DFT results

[optB88-vdW] Al2RuCo3Nb4 in C2: near-Fermi-level density of states (DOS, window half-width ≈ 0.4 eV) = 0.959 states/eV per atom
[r²SCAN] AuHf2N in P6_3/mmc: unit cell dimension a = 3.248 Å, c-axis lattice parameter = 13.88 Å
[HSE03] La2SiGe in P21/m: average volume per atom = 26.3 A^3/atom
[HSE] (010)-oriented GeSi5 surface in Pmn2_1, H-passivated thin film, t = 11.6 Å: computed Eg = 1.54 eV
[GGA-PBEsol] (001)-oriented AuPd8Fe2 surface in C2/m, 11.8 Å thick film: total magnetic moment per atom = 0.82 μ_B/atom
[PET-OMat-S (machine-learned potential)] CuAu9 in P2/m (remark: doubtful): θD from elastic constants = 116.7 K
[vdW-DF-cx] (010)-oriented Pd4Te surface in Fdd2, 9.9 Å thick film (remark: doubtful: it includes the strain energy of another functional's geometry): γ_surf = 1.56 J/m2
[r²SCAN] Al3NiPt2Hf3 in P-62m: C33 = 225.8 GPa, C44 = 112.0 GPa, isotropic Poisson ratio (VRH) = 0.284, aggregate compressional wave velocity VP = 4.921 km s⁻¹, polycrystalline shear wave velocity = 2.703 km s⁻¹, θD from elastic constants = 350.6 K
[HSE] Zr5GaSn2 in C2/c, neutral Zr vacancy (15-fold site), 32-atom cell, from the pure elements (remark: doubtful: it includes the strain energy of another functional's geometry): E_form = 2.90 eV
[r²SCAN] α-ZrSi in Pnma, (110) surface, 6.6 Å film: γ_surf = 1.87 J/m2
[LDA] V8Cr in I4/mmm, (100) surface, 4.4 Å film (remark: doubtful: it includes the strain energy of another functional's geometry): γ_surf = 2.89 J/m2
[r2SCAN+D3(BJ)] Ti2NbSi6 in C222, (001) surface, 13.1 Å film: work function = 3.78 eV
[r²SCAN] δ-SnAu in P6_3/mmc: near-Fermi-level density of states (DOS, window half-width ≈ 0.4 eV) = 0.329 states/eV per atom
[mBEEF] ScAsSe in I4/mmm, neutral carbon interstitial, 30-atom supercell, referenced to the pure elements (remark: doubtful: it includes the strain energy of another functional's geometry): E_form = 4.19 eV
[MACE-MPA-0 (machine-learned potential)] RhMoZrHf in F-43m, neutral zirconium vacancy, 32-atom supercell, referenced to the pure elements: E_form = 4.01 eV
[HLE17] (11-20)-oriented BiCsSTe surface in R3m, 6.5 Å thick film: ionization potential (IP) = 5.75 eV